Computed values

DFT-LDA predicts that Nb4TiCN4 (No. 12) has a near-Fermi-level density of states (DOS, window half-width ≈ 0.2 eV) of 0.409 states/eV per atom.

DFT (PBE) gives FePd (iron palladium) (No. 194) a near-Fermi-level density of states (DOS, window half-width ≈ 0.2 eV) of 0.775 states/eV per atom, an average band velocity magnitude at EF of 3.784 10⁵ m/s, an electron spin polarization in an energy window around EF of -63.82 % and a maximum spin magnetic moment on a single atom of 2.971 Bohr magnetons. In experiments on FePd (CuAu type, P4/mmm), the ordered moment is 2.9 μB (for Fe, ordered state).

DFT-LDA gives TiZrHf2N4 (No. 12) (under +3% shear between [001] and [010]) a near-Fermi-level density of states (DOS, window half-width ≈ 0.2 eV) of 0.362 states/eV per atom.

DFT-LDA gives CuS (copper monosulfide) (No. 131) a near-Fermi-level density of states (DOS, window half-width ≈ 0.2 eV) of 0.388 states/eV per atom and an average band velocity magnitude at EF of 6.304 10⁵ m/s.